Crystal  Case  Method  Remark  Result
a Si dangling bond (backed by two N and one O) near the interface of SiO2 on Si3N4  0.7 Å into the amorphous Si3N4 from interface 2, total charge 0, reaction: Si-H → bare Si + H on a nearby anion  r2SCAN  one path at one site in one model; more than one step, with one saddle converged; not checked against measurements  activation energy of the forward reaction 2.34 eV; activation energy for the reverse reaction, E<sub>a</sub>,r 1.68 eV
V_O near the a-HfO<sub>2</sub>/a-InGaZn<sub>4</sub>O<sub>7</sub> interface  2.7 Å into the amorphous InGaZn4O7 from interface 1, total charge +1, reaction: H in the O vacancy → the vacancy + H on a nearby anion  HISS  one path at one site in one model; the reactants have a lower arrangement; not checked against measurements  activation energy of the forward reaction 1.46 eV; reaction energy ΔE<sub>r</sub> (E<sub>FS</sub> − E<sub>IS</sub>) 0.32 eV